Computed values

[r2SCAN+rVV10 on rev-vdW-DF2 geometries] bare Ga₂O₃(010) in its β phase, ordered monolayer of the sulfonic acid C18H38O3S (R-SO3H → RSO3* + H*, R = octadecyl, H* on a surface anion) (remark: this kind of calculation missed its lab check): packing density with the lowest energy per molecule (out of 1.46, 2.91 and 4.37) = 1.46 molecules/nm²
[HSE06 on r2SCAN+rVV10 geometries] wurtzite AlN with 12.5% B and 12.5% Gd on the cation sublattice, 0 GPa, one Al₃₆B₆Gd₆N₄₈ quasirandom supercell, lowest of the unconstrained ferroelectric switching paths found, 48 formula units (remark: not checked against measurements): switching barrier = 38.0 meV per formula unit
[HSE] monoclinic HfO2 in P21/c, Zr on Hf's site next to interstitial H, charge 0, spin 1/2, about C1 symmetry, nucleus: Hf with 7 O at 2.05 to 2.25 Å, 3.53 Å from the atom with the most spin (remark: this charge is never the stable one): net spin on the atom (in its Voronoi cell) = 0.010 electrons, net d spin on the atom (in its PAW sphere) = 0.010 electrons
[binary-encounter-Bethe (BEB) theory on G0W0 levels//ωB97X-D3(BJ)] gaseous Co(CO)2(NO)(N2), name: dicarbonyl(dinitrogen)(nitrosyl)cobalt (remark: not checked against measurements; spin-contaminated): total electron-impact ionization cross section at 10 eV = 0.379 Å², total electron-impact ionization cross section at 12 eV = 0.968 Å², total electron-impact ionization cross section at 15 eV = 1.76 Å², total electron-impact ionization cross section at 20 eV = 4.12 Å², total electron-impact ionization cross section at 30 eV = 8.87 Å², total electron-impact ionization cross section at 50 eV = 13.6 Å²
[HSE] rutile GeO₂ in P4₂/mnm, no. 136, silver-on-germanium substitution, total magnetic moment 1 μB for q = 0 and 2 μB for q = -1 (remark: such barriers missed their lab check, and real ones can be far lower): classical capture barrier from the configuration-coordinate curves (electron capture at charge 0) = 0.40 eV, Marcus capture barrier (electron capture at charge 0) = 0.52 eV, Marcus capture barrier (hole capture at charge -1) = 0.08 eV
[DFT-LDA] Ho-doped monoclinic HfO₂ (P21/c) with Ho on 18.8% of cation sites and charge-compensating vacancies on 4.69% of O sites, relaxed lattice parameters and positions (zero stress), one Hf₂₆Ho₆O₆₁ SQS, no configurational averaging (remark: not checked against measurements): shortest edge of the pseudocubic cell = 5.124 Å, middle edge of the pseudocubic cell = 5.156 Å, longest edge of the pseudocubic cell = 5.258 Å
[RPBE//r2SCAN+rVV10] Cl-covered Si(111) at 11.7 Cl atoms/nm², starting from the clean (2×2) reconstruction with adatoms and rest atoms, removal of one surface atom as SiCl3(g), lateral cell area of 1.53 nm² (remark: not checked against measurements; a rebuilt layer, which a real surface needn't reach; an upper bound): removal energy (at the easiest site found, with any ligands taken from the surface) = 0.81 eV
[PBEsol on HSE06 geometries] wurtzite AlN, complex of a magnesium-on-aluminum substitution and a zirconium-on-aluminum substitution, charge +1, spin 1/2, about Cs symmetry, nucleus: N with 4 Al at 1.89 Å, 2.9 Å from the atom with the most spin: isotropic ¹⁴N hyperfine coupling a = 1.31 MHz, axial ¹⁴N hyperfine coupling b (A∥ = a + 2b) = 3.15 MHz, quadrupole coupling eQVzz/h of ¹⁴N = 0.36 MHz, net spin on the atom (in its Voronoi cell) = 0.060 electrons
[r²SCAN] 2D ZrOF₂ (monolayer, NbOI₂ prototype), paraelectric phase, on the ferroelectric lattice (remark: not checked against measurements; it has no polar well): energy relative to the polar form = 0.0 meV per 8-atom cell
[PBEsol on rescaled r2SCAN geometries] cubic CoSi in P2₁3, no. 198, isolated 1.86 nm thick (110) slab, 36-atomic-layer slab, Si-terminated on both sides, each cut 0.58 Å above the next Co/Si layer (remark: not checked against measurements): excess energy over the bulk crystal (0 K) = 0.170 eV/atom, excess energy per nominal surface area (0 K) = 2.40 J/m²
[HSE] O vacancy near the interface of nitrided SiO2 on 4H-SiC(11-20), layer: amorphous SiO₂, distance from interface 1: 2.0 Å, bonded atoms: 2 Si (remark: one site in one model; a metastable level; this method missed its lab check): vertical level above valence band of 4H-SiC (charge +2 to +1) = 2.89 eV, relaxation energy after the vertical transition (charge +2 to +1) = 2.30 eV, mass-weighted displacement ΔQ between the charge states (+2/+1) = 3.1 amu^½ Å
[r2SCAN ΔSCF on r2SCAN+rVV10 geometries] bare amorphous Al2O3, surface Al atom (bonded to 3 O, and to Cl of the adsorbate; 0.2 Å below the adsorbate-free surface's top heavy atom) beside intact adsorbed SiMe3Cl, coverage 0.90 per nm² (remark: its lab check passed, but had no case like this; one small patch, and a learned potential made the glass; at best metastable, as a reacted form is lower): core-level Al 2p3/2 binding-energy shift (relative to the substrate's own line) = -0.41 eV, initial-state part of the Al 2p3/2 shift (relative to the substrate's own line) = -0.62 eV, final-state (screening) part of the Al 2p3/2 shift (relative to the substrate's own line) = 0.21 eV
[r2SCAN+rVV10] a free-standing (111) film of 6 cation layers cut from monoclinic (P21/c) Hf0.5Zr0.5O2, Hf and Zr in alternate planes, bare, doped with 1 Si for Hf per 49 Å² cell, dopants in the outermost cation layer (remark: not checked against measurements; includes a lasting rearrangement of the host; the k-mesh can miss a band edge): ionisation energy (face near the dopants) = 7.26 eV, ionisation energy (far face) = 6.95 eV, electron affinity (face near the dopants) = 3.22 eV, electron affinity (far face) = 2.91 eV, calculated band gap (counting any surface states) = 4.04 eV
[r²SCAN] tetragonal Ru₂Al₃ in I4/mmm, no. 139, isolated 0.71 nm thick (001) slab, slab of 5 atomic planes cleaved to leave Al 1.26 Å above the underlying Ru plane on each face, conduction along [010] at 300 K (remark: not checked against measurements): ballistic conductance per width = 4.56 G₀/nm, ballistic conductance per cross-sectional area = 0.495 ×10¹⁵ S/m², ratio to the bulk's ballistic conductance per area = 1.01, ratio to the bulk's conductivity (at the same constant relaxation time) = 1.19
[HSE] cubic InAl₃P₄ in P-43m, no. 215, carbon interstitial defect, ordered alloy, chemical potentials referenced to the elemental phases (remark: a lower state may be missing; not checked against measurements): formation energy with Fermi level at valence band top (charge -2) = 8.53 eV
[transition-state theory on rev-vdW-DF2//r2SCAN+rVV10] CaF₂(111) surface, ligand transfer F* + Hacac → acac* + HF, which hands acac to a top Ca atom (originally bonded to 7 F), lateral cell area of 1.52 nm² (remark: r2SCAN+rVV10 missed its lab check on barriers; a lower path may exist; the products lie above the transition state): log10 of the rate of crossing the barrier in s⁻¹ (from the gas at 1 Torr, per free site, 150 °C) = -1.0, log10 of the rate of crossing the barrier in s⁻¹ (from the gas at 1 Torr, per free site, 250 °C) = -0.9, log10 of the rate of crossing the barrier in s⁻¹ (from the gas at 1 Torr, per free site, 350 °C) = -0.8, log10 of the rate constant of crossing the barrier in s⁻¹ (from the adsorbed state, 150 °C) = 4.6, log10 of the rate constant of crossing the barrier in s⁻¹ (from the adsorbed state, 250 °C) = 6.1, log10 of the rate constant of crossing the barrier in s⁻¹ (from the adsorbed state, 350 °C) = 7.1
[r2SCAN+rVV10] cubic In₃AlAs₄ in P-43m, no. 215, silver-on-aluminum substitution, ordered phase of the alloy: Bader charge of the Ag atom (defect charge -1) = 0.11 e, Bader charge of the Ag atom (defect charge -2) = 0.08 e
[HSE06 on r2SCAN+rVV10 geometries] bilayer of SnSSe (Se-Sn-S from the bottom) on SnSSe (S-Sn-Se from the bottom) in AbC AcB stacking, atomic planes listed from the bottom, A/B/C for anions and a/b/c for cations (remark: not checked against measurements): valence band maximum relative to the vacuum above (at 0.08 of the way from Γ to M) = -6.854 eV, share of the valence band maximum on layer 1 from the bottom = 51 %, share of the valence band maximum on layer 2 from the bottom = 49 %, conduction band minimum relative to the vacuum above (at M) = -5.292 eV, share of the conduction band minimum on layer 1 from the bottom = 42 %, share of the conduction band minimum on layer 2 from the bottom = 58 %
[HSE] h-BN in P63/mmc, Mg on B's site, at the measured lattice, charge 0, spin 1/2, about C1 symmetry: net spin on all the B atoms = 0.02 electrons, net spin on all the Mg atoms = 0.00 electrons, net spin on all the N atoms = 0.97 electrons
[r2SCAN on HSE06 geometries] bixbyite In2O3 in Ia-3, Zr on In's site next to interstitial O, charge 0, spin 1/2, on the In site with 6 O at a mean 2.19 Å, about C1 symmetry, nucleus: O with 1 Zr at 2.08 Å, 1 O at 2.09 Å and 2 In at 2.09 to 2.19 Å, 2.09 Å from the atom with the most spin (remark: this charge is never the stable one): quadrupole coupling eQVzz/h of ¹⁷O = -3.80 MHz, net spin on the atom (in its Voronoi cell) = 0.394 electrons
[r2SCAN + harmonic transition-state theory] a Si dangling bond (backed by two N and one O) near the interface of Si4O5N2 on Si(001), 1.9 Å into the amorphous Si4O5N2 from interface 1, total charge 0, reaction: Si-H + H2S → Si-SH + H2 (remark: one path at one site in one model; an end point may not be fully relaxed; the products have a lower arrangement; only H's modes are counted; no tunnelling; not checked against measurements): kinetic isotope effect on the reverse rate, hydrogen over deuterium (at 125 °C) = 1.7, kinetic isotope effect on the reverse rate, hydrogen over deuterium (at 400 °C) = 1.8
[PBE0-D3(BJ)/SMD//B3LYP-D4] wet-etch step in which aqueous HF₂⁻ breaks the Zr-O bond of the ZrO₂ cluster model Zr(OH)₃-OZr(OH)₃, no explicit water beyond the model, etchant concentration 1 mol·L⁻¹, initial binding of the new group at the metal (remark: this method missed its lab check; the metal has fewer neighbors than in many solids, so may react far more easily than its film; the metal may hold too few waters; with so few waters the barrier may be far off; ωB97M-V's barriers on metals are below measured ones; forms with a further bridge, which can be much lower, were left out): Gibbs energy barrier at 25 °C (largest rise from the reactants or any minimum reached first) = 64.7 kJ/mol, log10 of the Eyring rate per bond in s⁻¹ (25 °C, 1 mol/L of etchant) = 1.5
[r²SCAN] Zr at the Σ3 (111)[1-10] symmetric tilt grain boundary in fcc Rh, substituting for Rh 2.2 Å from the boundary plane, one solute atom per 0.75 nm² (remark: this method missed its lab check): segregation energy from a substitutional site in bulk Rh (negative if bound) = -0.10 eV
[HSE] interstitial O near the interface of monoclinic HfO2(001) on amorphous SiO2, 2.2 Å into the monoclinic HfO2 from interface 1, bonded to 2 Hf + 1 O at charge +2, bonded to 2 Hf + 1 Si at charge -2, Fermi level at the VBM of monoclinic HfO2, against O2 molecules (remark: one site in one model; its depth differs with its charge; not checked against measurements): formation energy (charge +1) = -0.48 eV
[HSE06 on r2SCAN+rVV10 geometries] freestanding (011)-oriented ZrO₂ thin film 8 cation layers thick, cut from the ferroelectric orthorhombic Pca2_1 phase, polar axis [001], NH occupying surface O sites at a coverage of 1 per 38 Å² on each face (remark: not checked against measurements; includes the effect of the field from its faces' net charge; it may have no barrier to the lower form; only metastable): excess energy per surface area (mean of both faces, relative to the crystal and free NH3 and H2O at 0 K) = 2.011 J/m², energy relative to the bulk monoclinic (P21/c) phase and free NH3 and H2O at 0 K = 656.1 meV per cation
[HSE06 on r2SCAN geometries (VASP)] cubic InAs in F-43m, no. 216, interstitial lithium at an intrinsic stacking fault on the (111) plane, charge state +1, relative to its most stable bulk site on the lower-energy side of the polar fault (remark: not checked against measurements; uncertain by about 0.005 eV from the potential step across the fault): site energy (2.1 Å from the fault's middle towards the cation face, beside 3 As) = 0.164 eV, site energy (5.8 Å from the fault's middle towards the cation face, beside 4 As) = -0.003 eV
[r2SCAN+rVV10] La₂Si₂O₇ glass, one Kr atom (remark: not checked against measurements; a learned potential made the glass; in some cells a lower path may be missing, or the top is approximate, as no saddle converged, or what the saddle joins is unconfirmed, or one of the path's saddles is unconfirmed, so the barrier may be too low, or the energy may include a settling of the glass, or the gas only turns or shifts at the saddle): barrier to permeation (highest point of the easiest path through the glass, relative to the free gas, median over 5 cells) = 3.37 eV, barrier to permeation with zero-point energy (highest point of the easiest path through the glass, relative to the free gas, median over 5 cells) = 3.38 eV
[r²SCAN] a-InGaO (In:Ga = 1:5), O atom (bonded to 3 Ga; 3.67 Å from the defect) at an O vacancy (charge 0; the missing O was bonded to 2 In and 2 Ga; nearest metals Ga at 1.0 Å, Ga at 2.2 Å, In at 2.2 Å, In at 2.8 Å and Ga at 3.2 Å) (remark: not checked against measurements; a learned potential made the glass; with the core hole its sign may differ): initial-state O 1s binding-energy shift (relative to its element's mean in the defect-free film) = -0.04 eV, initial-state O 1s binding-energy shift (relative to the same atom without the defect) = -0.31 eV
[rev-vdW-DF2] rhodium replacing one molybdenum atom 1.2 Å beneath the silicon-terminated (10-11) face of hexagonal MoSi₂ (remark: this method missed its lab check on pure metals): substitution energy (Rh taken from solid Rh, Mo returned to solid Mo) = -0.36 eV, segregation energy (from the like site 4.6 Å deep, negative if this site is favored) = -0.72 eV
[harmonic transition-state theory on optB88-vdW//rev-vdW-DF2] *MoOCl₃ → *MoOCl₂ + *Cl on Mo(110) predosed with silicon to 10.7 atoms nm⁻², simulation cell of 1.12 nm² in the surface plane (remark: the same calculation in rev-vdW-DF2 missed its lab check on clean surfaces' barriers; may be too fast, as any rise to the separated fragments isn't counted): log10 of the reaction probability per collision from the gas (300 °C) = 0.0
[r2SCAN molecular dynamics] bare TiN(100), one impact of a neutral 25 eV H atom, incident along the normal, aimed at a point 0.1 Å from the highest Ti atom, on a line that passes 0.10 Å from Ti 0.2 Å below the top and 0.10 Å from N 2.2 Å below the top, slab at 0 K, depths below the host's highest atom, negative above it (remark: the pseudopotentials make the closest collision's repulsion too high; one trajectory, not a mean; leaves out the loss to the electrons, which may be larger): kinetic energy of the projectile (at 5.5 fs) = 24.82 eV, kinetic energy of the projectile (at 6.4 fs) = 24.30 eV
[LAK on r2SCAN geometries] amorphous Ga-Zn oxide (Ga:Zn = 1:5), Zn atom (bonded to 4 O; 3.18 Å from the defect) at an O vacancy holding one H (charge +1; as H on metal; the missing O was bonded to 2 Ga and 1 Zn; nearest metals Ga at 1.9 Å, Ga at 2.0 Å, Zn at 2.6 Å, Zn at 3.0 Å and Zn at 3.4 Å) (remark: such values missed their lab check; a learned potential made the glass): quadrupole coupling C_Q of ⁶⁷Zn = -11.3 MHz